Computed values

Zn2SnS4 in I-4 by DD-r2SCANH with spin-orbit coupling -> energy by which the lowest direct gap exceeds the band gap with the DD-r2SCANH functional 0.00 eV
Ge₂LiO₆V in C2/c, No. 15 by r2SCAN+U -> theoretical density 4.37 g cm⁻³, energy relative to competing phases 13 meV atom⁻¹
CaO₄Te in Pbcn, No. 60 by r²SCAN -> static k value 9.0
AsBi₂S₂(101̄) in P1̄, No. 2, atoms: as cut by band alignment in G0W0 (on r2SCAN's bands) -> ionization energy (G0W0) 5.21 eV, G0W0 electron affinity 4.21 eV
B₄Co₄Gd in P4₂/nmc, No. 137 by r²SCAN -> calculated band gap 0.00 eV
Heusler Ga₂LiRh(221) by r²SCAN -> work function 3.77 eV
Sc7WMo12O48 in P1 by HSE -> calculated smallest direct band-gap energy Eg,dir 1.46 eV
InS₃Sc(100) in C2/m, No. 12 by r2SCAN+rVV10 -> γ_surf 0.50 J/m²